{"compound": "SrCa2Al", "space_group": "No. 123", "method": "DFT-r2SCAN", "atomic volume [Å^3/atom]": 37}
{"compound": "InAlSeS", "space_group": "P3m1", "method": "rVV10", "atomic volume [Å^3/atom]": 26}